We ran r²SCAN on MnCoRuSn in F-43m and found that its shear modulus is 83.3 GPa, its E is 214 GPa, its Poisson coefficient is 0.29, its crystallographic density D_x is 9.55 g/cc, its B is 167 GPa and its universal elastic anisotropy index is 0.86.
When BaNiGa2 in R-3m is calculated with r²SCAN, the shear modulus is 30.4 GPa, the E is 77.9 GPa, the Poisson coefficient is 0.28, the crystallographic density D_x is 6.15 g/cc, the B is 58.9 GPa and the universal elastic anisotropy index is 1.3.
When SrMg6Ag4 in P-6m2 is calculated with r²SCAN, the shear modulus is 16.0 GPa, the E is 43.4 GPa, the Poisson coefficient is 0.35, the crystallographic density D_x is 4.54 g/cc, the B is 49.8 GPa and the universal elastic anisotropy index is 0.47.
When Sr3ZnAl3Ge2 in P-62m is calculated with r²SCAN, the shear modulus is 30.6 GPa, the E is 76.6 GPa, the Poisson coefficient is 0.25, the crystallographic density D_x is 4.32 g/cc, the B is 51.0 GPa and the universal elastic anisotropy index is 1.0.